Ba4Ti3Se10 in I4/mmm by DFT-HSE06 -> density of states within about 0.4 eV of the Fermi energy 0.119 states/eV per atom
orthorhombic Ni2Si, under uniaxial strain of +2% in the [010] direction by DFT-PBEsol -> density of states within about 0.4 eV of the Fermi energy 0.428 states/eV per atom, strain energy 3.263 meV atom⁻¹, tension-positive uniaxial stress 4.943 GPa
Ga2ZnRh2La3 in Amm2 by optB88-vdW -> density of states within about 0.4 eV of the Fermi energy 0.761 states/eV per atom
TaMo3Ru10Co2 in I4/mmm, at 10 GPa by optB88-vdW -> density of states within about 0.4 eV of the Fermi energy 0.967 states/eV per atom
Ni7PtCuRu3 in Pmmm, lattice parameters set to Fe3CuPtNi7 values by BEEF-vdW -> density of states within about 0.4 eV of the Fermi energy 1.729 states/eV per atom
Zr3NbSe6Te2 in P3m1 by OFR2 -> density of states within about 0.4 eV of the Fermi energy 0.503 states/eV per atom
MoTiGe in Pnma, under uniaxial strain of +2% in the [010] direction by rev-vdW-DF2 -> density of states within about 0.4 eV of the Fermi energy 0.561 states/eV per atom
Pd12Hf2TiSc in I4/mmm, under uniaxial strain of -1.5% in the [100] direction by SCAN -> density of states within about 0.4 eV of the Fermi energy 0.171 states/eV per atom
In8CuAuNi2 in P422, under +2.25% shear between [001] and [110] by HSEsol -> density of states within about 0.4 eV of the Fermi energy 0.348 states/eV per atom
Fe2Cu6GeS8 in P-4m2 by DFT-PBEsol (remark: not the ground state) -> density of states within about 0.4 eV of the Fermi energy 0.457 states/eV per atom, spin polarization near the Fermi level 17.72 %, highest spin moment of any atom 2.055 μB
Al6Rh2NiCo2Ru in Pmm2 by r2SCAN+rVV10 -> density of states within about 0.4 eV of the Fermi energy 0.319 states/eV per atom
Bi5Cu4Y2 in I4/mmm by r2SCAN+rVV10 -> density of states within about 0.4 eV of the Fermi energy 0.313 states/eV per atom
Mn2BaN3 in Cmcm by DFT (LDA) -> density of states within about 0.4 eV of the Fermi energy 0.594 states/eV per atom
AlMo5Nb6 in Immm by SOGGA11 -> density of states within about 0.4 eV of the Fermi energy 0.643 states/eV per atom
Sn2Au3Ni6Pd in P-3m1 by PBEsol+SOC -> density of states within about 0.4 eV of the Fermi energy 0.756 states/eV per atom
Ti6O in P-31c by DFT-HSE06 -> density of states within about 0.4 eV of the Fermi energy 0.443 states/eV per atom
Ir10VTa in Imm2, +3.6% biaxial strain in (001), no Poisson relaxation by DFT-PBEsol -> density of states within about 0.4 eV of the Fermi energy 0.964 states/eV per atom, strain energy 86.80 meV atom⁻¹, direction-averaged in-plane stress σ_ip (positive for tension) 24.70 GPa
In3Rh in Pnma by optB88-vdW -> density of states within about 0.4 eV of the Fermi energy 0.433 states/eV per atom
Ta2WMoSe8 in P-6m2 by HSE06+D3(BJ) -> density of states within about 0.4 eV of the Fermi energy 0.267 states/eV per atom
Nb3SnO8 in P2 by DFT-PBEsol -> density of states within about 0.4 eV of the Fermi energy 0.388 states/eV per atom
UB12 in Fm-3m by DFT-r2SCAN -> density of states within about 0.4 eV of the Fermi energy 0.267 states/eV per atom
VMo2O8 in P-3m1 by rev-vdW-DF2 -> density of states within about 0.4 eV of the Fermi energy 0.283 states/eV per atom, spin polarization near the Fermi level 73.57 %, highest spin moment of any atom 0.812 μB
NbWS2Se2 in Pm, +1.6% biaxial strain in the (001) plane, other dimensions held by r2SCAN+D3(BJ) -> density of states within about 0.4 eV of the Fermi energy 0.343 states/eV per atom, strain energy 7.424 meV atom⁻¹, direction-averaged in-plane stress σ_ip (positive for tension) 3.789 GPa
Nb2Ir3Ru3 in P-3m1 by DFT-r2SCAN -> density of states within about 0.4 eV of the Fermi energy 0.928 states/eV per atom, shear modulus (VRH average) 155.6 GPa, aggregate Young's modulus Y (VRH) 399.8 GPa, stiffness matrix element C11 513.6 GPa, stiffness matrix element C12 211.5 GPa, stiffness matrix element C13 193.7 GPa